Cs₅AgO₂Te (P4/mmm) by DFT-r2SCAN => density 4.384 g/cm³, mean distance to the nearest neighbour 2.773 Å, lattice constant a 5.969 Å, lattice constant c 9.909 Å, mean distance from the Ag site to its 2 nearest neighbours 2.013 Å
HgSn₃Te₃Se (Amm2) by DFT-r2SCAN => density 6.706 g/cm³, mean distance to the nearest neighbour 2.890 Å, lattice constant a 4.458 Å, lattice constant b 12.00 Å, lattice constant c 9.425 Å, mean distance from the Hg site to its 6 nearest neighbours 3.285 Å